CrAl<sub>3</sub> (space group No. 194), (0001) slab, d<sub>slab</sub> = 4.5 Å; WC; net moment: 0.62 μB/atom
Zr<sub>5</sub>CN<sub>4</sub> (space group No. 71); PET-OMAD-S (machine-learned potential); shear modulus (Hill average): 138.6 GPa; Young's modulus (Hill average): 346.9 GPa; Poisson's ratio (Hill average): 0.251; longitudinal speed of sound in a polycrystal: 7.574 km/s; transverse speed of sound in a polycrystal: 4.367 km/s; elastic Debye temperature: 631.0 K
NaAlSe<sub>2</sub> (space group No. 122); revTPSS; hole mass (harmonic mean over directions): 0.627 m_e
double perovskite MgLa<sub>2</sub>GeO<sub>6</sub>, Cr incorporated on the Ge sublattice (Cr<sub>Ge</sub>), substituted fraction x = 1/4; HSE06 hybrid DFT; calculated gap between filled and empty levels: 2.717 eV; net spin moment of the cell: 2 μB; largest spin moment on one atom: 1.952 μB
L12 Pt<sub>3</sub>In (space group No. 221), (111) slab, d<sub>slab</sub> = 9.2 Å; r2SCAN meta-GGA; density of states within about 0.2 eV of the Fermi level: 0.855 states/eV per atom
Mg<sub>2</sub>TaN<sub>3</sub> (space group No. 12), (010) slab, d<sub>slab</sub> = 4.6 Å; HISS+SOC; electron affinity: 4.32 eV
MgAuIn (space group No. 216), Ag incorporated on the In sublattice (Ag<sub>In</sub>), substituted fraction x = 1/16; OFR2; density of states within about 0.4 eV of the Fermi level: 0.424 states/eV per atom
MnAu<sub>2</sub>Sn<sub>6</sub> (space group No. 71), (001) slab, d<sub>slab</sub> = 21.4 Å; HSE06 hybrid DFT; calculated band gap: 0.00 eV
AgCu<sub>4</sub>Bi (space group No. 216), Mg incorporated on the Ag sublattice (Mg<sub>Ag</sub>), substituted fraction x = 1/4; PET-OMat-S (machine-learned potential); substitution energy: -0.77 eV
Rb<sub>2</sub>Sb<sub>2</sub>Al<sub>2</sub>O<sub>7</sub> (space group No. 164); PBEsol+D3(BJ) (remark: doubtful: it includes the strain energy of another functional's geometry); energy of formation: -2.13 eV/atom
NbW<sub>2</sub>MoS<sub>8</sub> (space group No. 25), Fe incorporated on the W sublattice (Fe<sub>W</sub>) (site 2 of 2), substituted fraction x = 1/4; PET-OMat-S (machine-learned potential) (remark: doubtful: it includes the strain energy of another functional's geometry); substitution energy: 2.46 eV
TaNi6In (space group P4/mmm), Ag substituting for Ni (next to 2 In, 8 Ni and 2 Ta), 1 in 24; SG4; density of states within about 0.4 eV of the Fermi level: 0.437 states/eV per atom